First-principles data

Au5Mg4Sn (P4/mmm)
functional: r2SCAN
occupation n_5d per Au atom: 9.8
occupied Au 5d band center relative to the Fermi level: -5.03 eV
occupation n_5s per Sn atom: 1.8
occupied Sn 5s band center relative to the Fermi level: -6.85 eV
occupation n_5p per Sn atom: 2.8
occupied Sn 5p band center relative to the Fermi level: -3.88 eV

Ba3ScRu2O9 (P-3m1)
functional: r2SCAN
occupation n_2p per O atom: 5.0
occupied O 2p band center relative to the Fermi level: -3.59 eV

Co3GaTi2 (P-3m1)
functional: r2SCAN
occupation n_3d per Ti atom: 2.9
occupied Ti 3d band center relative to the Fermi level: -2.36 eV
occupation n_3d per Co atom: 7.9
occupied Co 3d band center relative to the Fermi level: -2.18 eV
occupation n_4s per Ga atom: 1.2
occupied Ga 4s band center relative to the Fermi level: -7.55 eV

Ba2CuPt6Si (R-3m)
functional: r2SCAN
occupation n_3p per Si atom: 2.9
occupied Si 3p band center relative to the Fermi level: -4.16 eV

GaSn (Pm-3m)
functional: r2SCAN
occupation n_5p per Sn atom: 2.2
occupied Sn 5p band center relative to the Fermi level: -3.50 eV

Ag2BrI3Zn (Pmn2_1)
functional: r2SCAN+rVV10
occupation n_4p per Br atom: 5.6
DOS-weighted average of E − E_VBM over occupied Br 4p states: -2.65 eV

C4H5ON2I (P-1)
functional: r2SCAN+rVV10
occupation n_2p per C atom: 2.6
DOS-weighted average of E − E_VBM over occupied C 2p states: -5.30 eV
occupation n_1s per H atom: 0.6
DOS-weighted average of E − E_VBM over occupied H 1s states: -6.09 eV
occupation n_2p per O atom: 4.0
DOS-weighted average of E − E_VBM over occupied O 2p states: -5.65 eV

CrSiZr (I4/mmm)
functional: r2SCAN
occupation n_4d per Zr atom: 3.2
occupied Zr 4d band center relative to the Fermi level: -2.04 eV
occupation n_3d per Cr atom: 5.0
occupied Cr 3d band center relative to the Fermi level: -2.28 eV
occupation n_3p per Si atom: 3.1
occupied Si 3p band center relative to the Fermi level: -3.07 eV

AuGaSc2 (P4/mmm)
functional: r2SCAN
occupation n_4p per Ga atom: 2.6
occupied Ga 4p band center relative to the Fermi level: -2.51 eV

AlBaSn3 (Cmcm)
functional: r2SCAN
occupation n_5p per Ba atom: 6.0
occupied Ba 5p band center relative to the Fermi level: -14.39 eV
occupation n_3p per Al atom: 2.3
occupied Al 3p band center relative to the Fermi level: -3.75 eV
occupation n_5s per Sn atom: 1.5
occupied Sn 5s band center relative to the Fermi level: -7.23 eV

CaNb2S4 (Pbcm)
functional: r2SCAN
occupation n_4d per Nb atom: 4.2
occupation n_3p per S atom: 4.7
DOS-weighted average of E − E_VBM over occupied S 3p states: -4.47 eV

PdCu2Zn5 (I4/mmm)
functional: r2SCAN
occupation n_4d per Pd atom: 9.6
occupied Pd 4d band center relative to the Fermi level: -3.60 eV
occupation n_3d per Cu atom: 9.8
occupied Cu 3d band center relative to the Fermi level: -3.48 eV
occupation n_3d per Zn atom: 10
occupied Zn 3d band center relative to the Fermi level: -7.83 eV

CeHg2In3Cl6 (C2/m)
functional: r2SCAN+U
occupation n_5d per Ce atom: 1.5
occupation n_4f per Ce atom: 1.2
occupied Ce 4f band center relative to the Fermi level: -1.17 eV
occupation n_5d per Hg atom: 9.9
occupied Hg 5d band center relative to the Fermi level: -7.30 eV
occupation n_5s per In atom: 1.8

K2Li2CeSe4 (C2/m)
functional: r2SCAN+rVV10
occupation n_3p per K atom: 6.0
DOS-weighted average of E − E_VBM over occupied K 3p states: -13.08 eV
occupation n_5d per Ce atom: 2.2
occupation n_4f per Ce atom: 1.0
DOS-weighted average of E − E_VBM over occupied Ce 4f states: -0.54 eV
occupation n_4p per Se atom: 4.9

FeRh2Se4 (Cm)
functional: r2SCAN
occupation n_3d per Fe atom: 6.5
occupied Fe 3d band center relative to the Fermi level: -3.07 eV
occupation n_4d per Rh atom: 8.0
occupied Rh 4d band center relative to the Fermi level: -2.94 eV
occupation n_4p per Se atom: 4.4
occupied Se 4p band center relative to the Fermi level: -4.12 eV

CsKSe3Zr (C2/c)
functional: r2SCAN+rVV10
occupation n_5p per Cs atom: 6.0
DOS-weighted average of E − E_VBM over occupied Cs 5p states: -8.06 eV
occupation n_3p per K atom: 6.0
DOS-weighted average of E − E_VBM over occupied K 3p states: -13.38 eV
occupation n_4d per Zr atom: 2.7
occupation n_4p per Se atom: 4.9